CaZnPN in P4/nmm by vdW-DF-cx -> density of states within about 0.2 eV of the Fermi level 0.179 states/eV per atom
K-Na-Mg-Bi compound KNaMg₂Bi₂ in P4mm by B3LYP -> volume 32.6 Å³/atom
La2YFe3Si6 in C2/m by r²SCAN+SOC -> density of states within about 0.4 eV of the Fermi level 0.703 states/eV per atom
Cd₃Zn₂Te₅ (cadmium zinc telluride) in Imm2 by r²SCAN -> mean electron mass 0.10 m_e
Mg-Ti-Cu-Zn compound MgTiCuZn in F4̄3m by HISS -> lowest optical phonon at the zone centre (negative if imaginary) 129.5 cm⁻¹
Ca2Bi2AlBO8 in Cm by HSE06 (remark: doubtful: it includes the strain energy of another functional's geometry) -> energy of mixing from CaBiBO4 and CaBiAlO4 in the C2/m structure 27.64 meV/atom
InGa₂N₃ (indium gallium nitride) in I4̄m2, +3% uniaxial strain along [001] by PBEsol -> volume 12.8 Å³/atom
Ti₃S₂Se₃Te in P3m1 by HSE06 -> density of states within about 0.2 eV of the Fermi level 0.223 states/eV per atom